DFT results

Q: What does HISS give for an O vacancy with added H and F near the a-SiO₂/a-InGaZnO₄ interface (within non-crystalline InGaZnO₄, 2.2 Å from interface no. 1) (remark: one site in one model; a lower structure may be missing; not checked against measurements)?
A: The Eb relative to isolated H and F atoms (positive if bound), charge state q = +2 before and after binding is 8.11 eV, the binding energy of H and F relative to the free atoms (positive = bound), Fermi energy at the VBM of amorphous InGaZnO₄ is 8.11 eV and the E_bind (positive = bound) referenced to single H and F atoms in vacuum, EF = (E_VBM + E_CBM)/2 of a-InGaZnO₄ is 8.11 eV.

Task: estimate the HISS result for an O vacancy with added H and F near the interface of Al2O3 on GaN(0001) (depth 0.8 Å in a-Al₂O₃ from interface 1 with the Ga face (0001) of GaN) (remark: one site in one model; not checked against measurements).
Answer: Eb relative to isolated H and F atoms (positive if bound), charge state q = +1 before and after binding 7.47 eV, Eb relative to isolated H and F atoms (positive if bound), charge state q = 0 before and after binding 7.89 eV and binding energy (positive if bound) relative to a free H atom and a free F atom (Fermi level at the CBM of GaN) 7.89 eV